Simulation summary

Compound  Symmetry  Theory  Average atomic basin volume of vanadium from Bader analysis [Å^3]  Average atomic basin volume of tungsten from Bader analysis [Å^3]  Average atomic basin volume of molybdenum from Bader analysis [Å^3]
V2W5Mo  Pbam  DFT (r2SCAN)  10.3  17.0  16.1